Computed values

Calculations on gallium aluminum nitride (GaAlN$_2$) (No. 156) (under biaxial strain of +1.5% in the (0001) plane) with GW (G0W0 from PBE) yield a theoretical band gap of 3.7 eV.